Crystal; Space group; Case; Theory; Lattice constant a [Å]; Lattice constant b [Å]; Lattice constant c [Å]; Density [g/cm³]; Mean distance to the nearest neighbour [Å]; Shortest distance from Ge to its first shell of neighbours [Å]
ordered Sn₀.₇₅Ge₀.₂₅O; No. 12; under uniaxial strain of +1.5% in the [001] direction; rev-vdW-DF2; 5.388; 5.376; 19.23; 5.876; 2.137; 1.978